Computed values

Calculations on an AuCs3Ge4(120) slab [Pmmn] with r2SCAN yield a surface energy σ of 0.26 J/m2. With r2SCAN+rVV10, we obtain for a Cd4TeSe3(110) slab [P-43m] a surface energy σ of 0.43 J/m2. Calculations on a Hf6N5(10-1) slab [C2/m] with r2SCAN yield a surface energy σ of 1.67 J/m2. Calculations on the (111) surface of SrAu2Ga2 [P4/nmm] with r2SCAN yield a surface energy σ of 0.89 J/m2. With r2SCAN, we obtain for a famatinite-type Cu3AsSe4(110) slab a surface energy σ of 0.31 J/m2. With r2SCAN, we obtain for an Al9Ni3Er(11-23) slab [R32] (no spin) a surface energy σ of 1.77 J/m2. With r2SCAN, we obtain for an InCd3CuS5(001) slab [P1] (remark: may be polar) a surface energy σ of 0.50 J/m2. With PBEsol, we obtain for a V4SiN3(10-12) slab [P63/mmc] a surface energy σ of 1.54 J/m2.